DFT results

r2SCAN run on Ba3 Cr2 S6 in R-3c finished: dω/dP of the highest-frequency Γ-point mode = 5.08 cm⁻¹ per GPa, Grüneisen parameter γ of the highest Γ-point mode = 0.91, pressure coefficient of the highest-frequency Raman mode = 5.08 cm⁻¹ per GPa, minimum Grüneisen parameter of zone-center modes above 50 cm⁻¹ = 0.64, bulk modulus from hydrostatic compression = 58 GPa, highest Γ-point phonon frequency without LO–TO splitting = 325 cm⁻¹
r2SCAN run on Mo2 Si1 in I4/mcm finished: modulus of elasticity in shear = 129 GPa, elastic modulus (E) = 333 GPa
r2SCAN run on P1 Ru1 in P21/c finished: DOS(EF) = 0.28 per eV per atom
r2SCAN+rVV10 run on ordered SnTe0.5S0.5 in P21/m finished: net spin moment = 0.0 μ_B/atom
r2SCAN run on Cu1 Hf5 Pb3 in P63/mcm finished: formation energy from the elements = -0.2 eV atom⁻¹
r2SCAN run on O5 S1 Ti1 in C2/c finished: mass density = 3.16 g/cm^3, decomposition energy ΔEd (compound minus competing phases) = -37 meV/atom, crystal binding energy relative to isolated atoms = 5.34 eV atom⁻¹ [experimental value: O5 S1 Ti1 (orthorhombic, Pmn21): density 2.96 g/cm³]
r2SCAN0 run on Dy2 O4 Sr1 in Pnma (remark: without LO-TO splitting) finished: highest optical phonon frequency at Γ = 638 cm⁻¹
r2SCAN run on K1 Sr8 in I4/mmm finished: formation energy from the elements = 0.0 eV atom⁻¹
r2SCAN run on Cs2 F5 V1 in P4/mmm finished: average volume per atom = 22 Å3/atom
DD-r2SCANH with spin-orbit coupling run on Be4 O7 Te1 in F-43m finished: DD-r²SCANH direct–fundamental gap difference Eg,dir − Eg = 0.00 eV
r2SCAN run on Ca1 Sc1 Tl1 in P63/mmc finished: mass density = 6.08 g/cm^3, crystal binding energy relative to isolated atoms = 3.09 eV atom⁻¹, DOS(EF) = 0.13 per eV per atom
Boltzmann equation in r2SCAN run on Ir2 O6 Y1 in P-31m finished: Wigner coherence term as a fraction of the total lattice thermal conductivity at 300 K (r2SCAN, Boltzmann transport) = 2.18 %, mean phonon Γ/ω (r2SCAN, 300 K) = 1.0 %
r2SCAN run on Cu2 Si1 Te3 in Imm2 finished: average volume per atom = 26 Å3/atom
r2SCAN run on ordered W0.25Mo0.75 in Fm-3m finished: incompressibility = 285 GPa
r2SCAN+DMFT at 600 K with a fixed double counting run on Co1 Ge1 Ti1 in P-62m finished: relative resistivity variation (assumed scattering rate 1/τ → 0.1/τ) = 71 %
r2SCAN+rVV10 run on AgIn2AsTe2 in Cc finished: incompressibility = 48 GPa